First-principles data

We ran HSE06 hybrid DFT on Mn on Hf's site in HfZrO4 (P-1) (an ordered alloy) and found that its distance from the Mn atom to its nearest neighbour, O (charge +3) is 1.80 Å, its displacement of the Mn atom from the lattice site (charge +3) is 0.43 Å, its distance from the Mn atom to its nearest neighbour, O (charge 0) is 1.84 Å, its displacement of the Mn atom from the lattice site (charge 0) is 0.29 Å, its distance from the Mn atom to its nearest neighbour, O (charge -1) is 1.87 Å and its displacement of the Mn atom from the lattice site (charge -1) is 0.27 Å.
When manganese at an interstitial site in Al2MgO4 spinel (Fd-3m, #227) is calculated with HSE06 hybrid DFT, the distance from the Mn atom to its nearest neighbour, O (charge +4) is 1.89 Å, the distance from the Mn atom to its nearest neighbour, O (charge +3) is 1.89 Å, the distance from the Mn atom to its nearest neighbour, O (charge +2) is 1.89 Å, the distance from the Mn atom to its nearest neighbour, O (charge +1) is 1.91 Å and the distance from the Mn atom to its nearest neighbour, O (charge 0) is 1.78 Å.